Simulation summary

Q: What does optB88-vdW//rev-vdW-DF2 give for the reaction Ni(Me-amd)2* + H* → Ni(Me-amd)* + HMe-amd* on Ni/Si-terminated NiSi(111) precovered with 2.6 H per nm² (1.54 nm² cell, HMe-amd: N,N'-dimethylacetamidine, Me-amd: N,N'-dimethylacetamidinate) (remark: the same calculation in rev-vdW-DF2 missed its lab check on clean surfaces' barriers; the clean surface's cell may differ in width)?
A: The TS energy shift, covered minus clean surface, gas-referenced is 0.26 eV.

Task: estimate the ωB97M-V/C-PCM//B3LYP-D4 result for the oxidation of the Ge-Si bond in the SiGe cluster model GeH₂F-SiH₃ by aqueous peracetic acid (3 further explicit waters, etchant at 1 mol/L, multistep oxidation) (remark: this method missed its lab check).
Answer: ΔGRC relative to isolated reactants (T = 25 °C) 23.4 kJ/mol, activation free energy from the separated reactants to the first transition state (Si–O bond formation) at 25 °C 92.8 kJ/mol, free energy ΔG_int at 25 °C of the reaction intermediate prior to bond scission relative to the free reactants 78.2 kJ/mol, Gibbs energy of the second transition state relative to the separated reactants (Ge-O forms, Ge-Si breaks, O-O breaks and H transfer, 25 °C) 95.3 kJ/mol and Gibbs free energy of the product complex relative to the separated reactants at 25 °C -426.4 kJ/mol

Task: estimate the HSE06 on r2SCAN geometries result for a Zn atom (bonded to 4 O; 2.93 Å from the defect) at an O vacancy (charge +2; the missing O was bonded to 3 Ga; nearest metals Ga at 2.1 Å, Ga at 2.1 Å, Ga at 2.6 Å, Ga at 2.8 Å and Zn at 2.9 Å) in amorphous oxide of Ga and Zn in the atomic ratio 2:1 (remark: such values missed their lab check; a learned potential made the glass).
Answer: zinc-67 quadrupolar coupling C_Q 25.2 MHz

Task: estimate the HSE06 hybrid DFT result for Ag on Ga's site in ZnInGaO4 in R3m (ordered model, neutral) (remark: its small supercell probably lowers the symmetry).
Answer: Ag–O distance (5th nearest O atom) 2.12 Å and bond-stretching force constant k between Ag and its 5th closest O atom 4.3 eV/Å²

Task: estimate the HSE06 hybrid DFT result for polar orthorhombic (Pca21) HfO₂ with Ba on 6.25% of the cation sites and Nb on 12.5% of the cation sites (stress-free, one quasi-random Hf26Nb4Ba2O64 cell) (remark: not checked against measurements).
Answer: theoretical E_gap (counting any defect levels) 4.00 eV

Task: estimate the r2SCAN with HSE06 band edges result for Ar at an interstitial site (Arᵢ) in cubic perovskite STO (with the pure elements as reservoirs) (remark: a lower state may be missing; not checked against measurements).
Answer: formation energy with the Fermi level at midgap 6.74 eV and favoured charge state with the Fermi energy at the middle of the band gap 2 e

Q: What does LAK on r2SCAN geometries give for an In atom (bonded to 6 O; 3.70 Å from the defect) at an O vacancy with one H 3.2 Å away (charge -1; as H on metal; the missing O was bonded to 3 Ga; the metals nearest to the vacant site are Ga at 1.6 Å, In at 1.8 Å, Ga at 2.1 Å, Ga at 3.1 Å and Ga at 3.4 Å) in amorphous In-Ga oxide (In:Ga = 1:5) (remark: such values missed their lab check, which had only other elements; a learned potential made the glass; metals trap two of the electrons, and in HSE06 such forms are almost never as stable as charge +1; the sign means little, as η is near 1)?
A: The ¹¹⁵In nuclear quadrupole coupling constant (C_Q) is 219 MHz.

Q: What does harmonic transition-state theory on optB88-vdW//rev-vdW-DF2 give for the reaction Cu(P(CH3)3)(acac)* → Cu(P(CH3)3)* + acac* on Al/Cu-terminated η2-CuAl(001) (axes b < c < a) (acac: acetylacetonate) (remark: the same calculation in rev-vdW-DF2 missed its lab check on barriers)?
A: The base-10 logarithm of the forward reaction rate constant in s⁻¹ at 200 °C is 9.7, the base-10 logarithm of the forward reaction rate constant in s⁻¹ at 300 °C is 10.2, the base-10 logarithm of the forward reaction rate constant in s⁻¹ at 400 °C is 10.5, the log10 kb (s⁻¹ per site, unit coverages) at 300 °C is 4.9 and the log10 of the reactive sticking coefficient at 300 °C is 0.0.

Q: What does r2SCAN meta-GGA give for an In atom (bonded to 6 O; to 5 O without the defect; 3.76 Å from the defect) at interstitial H (charge -1; as H on metal; nearest metals Zn at 1.8 Å, In at 1.9 Å, In at 2.9 Å, In at 3.3 Å and In at 3.4 Å) in amorphous InGaZnO_x (In/Ga/Zn molar ratio 10/1/1) (remark: not checked against measurements; a learned potential made the glass; the structure isn't a minimum in HSE06; usually not the lowest form at this charge; without the cell's charged background, about 0.2 eV higher per unit of positive charge; with the core hole its sign may differ)?
A: The initial-state In 1s binding energy relative to the average for indium in the defect-free film is 0.40 eV and the In 1s binding energy shift in the initial-state approximation, relative to the same atom without the defect is 0.01 eV.

Q: What does r2SCAN+rVV10 on rev-vdW-DF2 geometries give for an ordered monolayer of the amine C12H27N (R-NH2 → RNH2*, R = dodecyl) on adsorbate-free W₂N(001) (tetragonal, β-Mo₂N prototype) (5.46 molecules per nm², 1 per cell) (remark: not checked against measurements)?
A: The Φ_bare is 3.92 eV.

Q: What does HISS give for F on N's site next to Sc on Ga's site in wurtzite GaN in P63mc (net spin 0 μB at charge +2 and 1 μB at charge +1) (remark: one charge is never the lowest (negative U); such values missed their lab check)?
A: The Franck–Condon energy EFC in final charge state +2, from the ground-state geometry of initial charge state +1 is 1.63 eV.

Q: What does LAK on r2SCAN geometries give for a Zn atom (bonded to 4 O; 3.41 Å from the defect) at an O vacancy holding two H (charge 0; as two H on metals; the missing O was bonded to 1 In and 3 Zn; nearest metals In at 2.0 Å, Zn at 2.1 Å, Zn at 2.1 Å, Zn at 2.3 Å and In at 3.3 Å) in amorphous oxide of In and Zn in the atomic ratio 1:3 (remark: such values missed their lab check; a learned potential made the glass)?
A: The zinc-67 quadrupolar coupling C_Q is 9.9 MHz.